Formula & System & Theory & Remark & gas-phase electronic energy term in the Gibbs free energy barrier ΔG‡ at 25 °C [kJ mol⁻¹] & Implicit solvation contribution to the free energy barrier at 25 °C [kJ mol⁻¹] & ΔZPE‡ at 25 °C [kJ mol⁻¹] & Thermal enthalpy correction to ΔG‡ (excluding ZPE) at 25 °C [kJ mol⁻¹] & Entropy term (-TΔS) of the free energy barrier at 25 °C [kJ mol⁻¹] \\
\hline
reaction of H₃PO₄ in water that breaks the Si-O bond of Si(OH)₃-OSi(CH₃)₃ (cluster model of a silylated oxide or low-k film) & 3 additional explicit water molecules, 1 M etchant, associative mechanism & ωB97M-V/SMD//B3LYP-D4 & this method missed its lab check & -40.6 & 47.3 & 7.2 & -6.2 & 70.8 \\
the aqueous cleavage of the Hf-O bond of Hf(OH)F2-OHf(OH)3 (a cluster model of HfO2) by HCl & 3 further explicit waters, etchant at 1 mol/L, its parts already together, a path on which the metal first binds the new group & ωB97M-V/SMD//B3LYP-D4 & this method missed its lab check; the metal has fewer neighbors than in many solids, so may react far more easily than its film; the metal may hold too few waters; ωB97M-V's barriers on metals are below measured ones; forms with a further bridge, which can be much lower, were left out & 63.7 & 5.9 & -2.7 & -1.1 & 2.0 \\
aqueous cleavage of the Si-C bond of SiF₃-CH₂SiH₃ (a cluster model of SiC or SiCO) by two HF molecules & explicit solvation by 3 extra waters, 1 molar etchant in preassociated form, associative channel & ωB97M-V/SMD//B3LYP-D4 & this method missed its lab check & 109.2 & -31.5 & 5.0 & -1.1 & 58.3 \\
Si(OSiH₃)F₂–OSiH₃ + H2O (aqueous Si–O cleavage, SiO₂ cluster model) & 2 additional explicit water molecules, pure water, associative mechanism & ωB97M-V/SMD//B3LYP-D4 & this method missed its lab check & -11.5 & 1.0 & 12.8 & -8.8 & 65.5 \\
aqueous cleavage of the Ti-N bond of Ti(OOH)(OH)2-NHTi(OH)3 (a cluster model of titanium nitride in peroxide) by HCl & 3 additional explicit water molecules, 1 M preassociated etchant, incoming ligand binds to the metal first & ωB97M-V/SMD//B3LYP-D4 & this method missed its lab check; rough, as its top isn't a saddle; the metal has fewer neighbors than in many solids, so may react far more easily than its film; the metal may hold too few waters; ωB97M-V's barriers on metals are below measured ones; forms with a further bridge, which can be much lower, were left out & 84.7 & -14.4 & -7.1 & 2.2 & -4.5 \\
H₃O⁺-assisted aqueous reaction of HF with the low-k SiOCH model cluster Si(OSiH₃)₂(CH₃)-OSiH₃ that breaks the Si–O bond & explicit solvation by 3 extra waters, 1 molar etchant in preassociated form, associative channel & ωB97M-V/SMD//B3LYP-D4 & this method missed its lab check & -9.3 & 14.2 & 16.1 & -4.6 & 68.9 \\
the aqueous cleavage of the Sc-O bond of Sc(OH)2(H2O)-OSc(OH)2(H2O) (a cluster model of Sc2O3) by OH⁻ & 3 further explicit waters, etchant at 1 mol/L, hydrolysis & ωB97M-V/SMD//B3LYP-D4 & this method missed its lab check; a lower path may exist; the metal has fewer neighbors than in many solids, so may react far more easily than its film; the metal may hold too few waters; ωB97M-V's barriers on metals are below measured ones; forms with a further bridge, which can be much lower, were left out & 90.9 & -44.8 & -5.2 & 0.6 & -1.1 \\
oxidation of SiH(SiH₃)F-SiH₃ (a cluster analogue of silicon) at its Si-Si linkage by H₂O₂ plus HCl in aqueous media & 3 extra waters included explicitly, relative to the preassociated etchant at 1 M, multistep oxidation path & ωB97M-V/SMD//B3LYP-D4 & this method missed its lab check & 87.2 & -45.5 & 2.4 & -0.3 & 53.3 \\
SiCN etching by aqueous HF₂⁻ plus NH₄⁺ (cluster Si(CH₃)(OH)₂-NHSiH₃, Si-N bond broken) & explicit solvation by 3 extra waters, 1 molar etchant in preassociated form, associative channel & ωB97M-V/SMD//B3LYP-D4 & this method missed its lab check; ωB97M-V's Si-N barriers are far below those from measured etch rates & -1.9 & -4.4 & 8.7 & -3.6 & 62.4 \\
aqueous Ge–H oxidation of germanium, modeled as a GeH(GeH₃)₂-H cluster, with Br₂ as the oxidant & concerted oxidation with 3 additional explicit waters, etchant concentration 1 mol L⁻¹ & ωB97M-V/SMD//B3LYP-D4 & this method missed its lab check; rough, as its top isn't a saddle; ωB97M-V's barriers for Ge and SiGe are far above those from measured etch rates & -19.2 & 2.5 & -1.6 & 4.8 & 44.4 \\
aqueous cleavage of the Si-O bond of SiH2(SiH3)-OH (a cluster model of silicon) by water (helped by H3PO4) & 3 additional explicit water molecules, 1 M etchant, associative mechanism & ωB97M-V/SMD//B3LYP-D4 & this method missed its lab check & 13.3 & -1.8 & 0.4 & 0.5 & 50.0 \\
cleavage of the Si–O bond by H₃PO₄ in water for the Si(OH)₃-OSiH₃ cluster model of SiO₂ & 4 additional explicit water molecules, 1 M etchant, associative mechanism & ωB97M-V/SMD//B3LYP-D4 & this method missed its lab check & -56.5 & 59.7 & 5.4 & -6.0 & 69.5 \\
aqueous oxidation of the Si-Sb bond of SiH2(OH)-SbH2 (a cluster model of antimony-doped silicon) by H2SO5 & +3 explicit H2O, [preassociated etchant] = 1 M, one-step oxidation & ωB97M-V/SMD//B3LYP-D4 & this method missed its lab check; a lower path may exist & -17.9 & 44.0 & -7.2 & 1.7 & 46.9 \\
the aqueous cleavage of the Si-N bond of Si(NH2)3-NH2 (a cluster model of silicon nitride) by F⁻ & 1 further explicit water, etchant at 1 mol/L, associative path & ωB97M-V/SMD//B3LYP-D4 & this method missed its lab check; with so few waters the barrier may be far off; ωB97M-V's Si-N barriers are far below those from measured etch rates & -21.3 & 33.6 & 4.8 & 2.7 & 34.7 \\
aqueous-phase Si-C oxidation of Si(OH)₂F-CH₂SiH₃ (cluster model of either SiC or SiCO) by HO₂⁻ & 3 more waters included explicitly, 1 mol dm⁻³ etchant, oxidation proceeds stepwise & ωB97M-V/SMD//B3LYP-D4 & this method missed its lab check; probably too high, as this functional overestimates saddles with a long O-O bond & 123.9 & 3.2 & -4.9 & -2.0 & 7.5 \\
neutral Si–N hydrolysis of Si(OH)₃-NHSiH₃ (Si3N4 cluster model) in water & no extra explicit H2O, [etchant] = 1 M, direct route, no adduct & ωB97M-V/SMD//B3LYP-D4 & this method missed its lab check; ωB97M-V's Si-N barriers are far below those from measured etch rates & 154.6 & -64.9 & 10.8 & -1.4 & 24.3 \\